At the LDA level, MgCu2ZnO4 (Pmmm) (remark: doubtful: the cell and its end members may not have kept one structure) shows an excess enthalpy over a mechanical mixture of Pmmm Mg3ZnO4 and Pmmm Cu3ZnO4 of -27.23 meV atom⁻¹.